First-principles data

| Formula | Space group | System | Theory | Result |
|---|---|---|---|---|
| Y4In2O | P21/m | +1% biaxial strain in the (001) plane | DFT (r2SCAN) | electronic density of states near the Fermi level (within about 0.4 eV) 0.528 states/eV per atom; strain energy 1.267 meV atom⁻¹; half-trace of the in-plane stress tensor (compression negative) 0.798 GPa |
| intermetallic TiWMoCo₅ | Amm2 | - | DFT (PBEsol) | calculated density 10.85 g/cm^3; average distance from each atom to its closest neighbor 2.457 Å; a 4.146 Å; b-axis lattice constant 5.173 Å; lattice constant c 8.884 Å; mean distance between the titanium site and the 12 closest atoms 2.584 Å |